Calculated properties

compound	symmetry	system	method	remark	result
SiH2(NHtBu)2 adsorbed on Si0.5Ge0.5(100), with OH on each dimer's Si and H on its Ge, on alternate sides of the row	-	non-dissociative adsorption, θ = 0.41 nm⁻²	r2SCAN+rVV10	one random arrangement of the alloy	net Bader charge on the adsorbate 0.09 e; vacuum level shift on adsorption -0.22 eV
otherwise hydrogen-terminated Si(110) surface	-	band of the Si-Cl stretch of Cl bonded to Si (one mode per cell) at the reacting site after the step GeCl4(g) → GeCl3* + Cl* (at two bonded surface atoms (bare Si and bare Si)), simulation cell of 1.3 nm²	PBEsol	not checked against measurements; the product may have lower forms	infrared intensity (per cell, field normal to the surface) 5.5 km/mol
ordered Hf0.5Zr0.5O2	Pc, No. 7	vacancy–W defect pair (Vac_O–W_Hf), polar orthorhombic phase, Hf and Zr in alternate (001) planes, charge -1, spin 1/2, on the O site with 1 Hf and 2 Zr at a mean 2.11 Å, about C1 symmetry, nucleus: Hf with 7 O at 2.04 to 2.25 Å, 3.43 Å from the atom with the most spin	r2SCAN on HSE06 geometries	this charge is never the stable one; the ground state is unsure	net spin on the atom (in its Voronoi cell) 0.003 electrons
amorphous indium gallium zinc oxide with an atomic ratio of In:Ga:Zn = 1:2:1	-	19 non-hydroxyl O atoms (those within 4 Å of the defect) at an O vacancy holding two H (charge +2; as one H on metal and a hydroxyl; the missing O was bonded to 2 Ga and 1 Zn; nearest metals Ga at 1.6 Å, Zn at 2.7 Å, Ga at 2.8 Å, Ga at 2.8 Å and Ga at 3.1 Å)	r²SCAN	not checked against measurements; a learned potential made the glass; without the cell's charged background, about 0.2 eV higher per unit of positive charge	mean initial-state O 1s binding-energy shift (relative to the same atoms without the defect) 0.18 eV
SiO2/Si0.75Ge0.25(001) interface with the Si0.75Ge0.25 strained to Si	-	Si dangling bond (backed by two Si and one Ge, a model of the Pb1 centre) with added F near the interface, distance from interface 1 into the Si0.75Ge0.25: 1.0 Å	r²SCAN	one site in one model; the site was built around H, so may be tight; a lower structure may be missing; not checked against measurements	binding energy (positive if bound) relative to a free F atom (charge 0 before and after) 5.52 eV; binding energy (positive if bound) relative to a free F atom (Fermi level at the VBM of Si0.75Ge0.25) 5.52 eV; binding energy (positive if bound) relative to a free F atom (Fermi level at mid-gap of Si0.75Ge0.25) 5.52 eV; binding energy (positive if bound) relative to a free F atom (Fermi level at the CBM of Si0.75Ge0.25) 5.51 eV
*SiH2I2 → *SiH2I + *I on the Si/Ti-terminated Ti5Si3(0001) facet	-	-	rev-vdW-DF2	this method missed its lab check; the program warned about an electronic state; it probably has a faster way to split	energy of the transition state relative to the gas-phase reactant -2.86 eV
rutile TiO2	P42/mnm	vanadium (V, which isn't a vacancy) on Ti's site, charge 0, spin 1/2, about C2v symmetry, nucleus: O with 3 Ti at 1.93 to 2.00 Å, 5.45 Å from the atom with the most spin, mean of 4 alike	HSE06	its structure isn't quite that of the measured centre	isotropic ¹⁷O hyperfine coupling a -0.94 MHz; axial ¹⁷O hyperfine coupling b (A∥ = a + 2b) -0.05 MHz; net spin on the atom (in its Voronoi cell) 0.000 electrons
surface reaction CH3CH2OH* → CH2CH2OH* + H* over Mo(110) in the presence of 2.3 adsorbed acac groups per nm²	-	1.75 nm² cell, acac: acetylacetonate	harmonic transition-state theory on r2SCAN+rVV10//rev-vdW-DF2	the same calculation in rev-vdW-DF2 missed its lab check on clean surfaces' barriers; the layer has a lower arrangement that the search missed	log10 of the forward rate constant in s⁻¹ (200 °C) 3.7; log10 of the forward rate constant in s⁻¹ (300 °C) 5.1; log10 of the forward rate constant in s⁻¹ (400 °C) 6.1; log10 of the backward rate constant in s⁻¹ (300 °C, per site at unit coverages) 2.0